{"formula": "Cl4 Ga1 O4 Tl3", "sg": "Fmm2", "xc": "SCAN+rVV10", "electron band mass [m_0]": 0.27}
{"formula": "Ag1 Au1 Ni4 Pd2 Sn4", "sg": "Immm", "xc": "AM05", "remark": "doubtful: it includes the strain energy of another functional's geometry", "enthalpy of mixing ΔH_mix from the Cmmm end members PdNi2AgSn2 and PdNi2AuSn2 [meV per atom]": 0.035}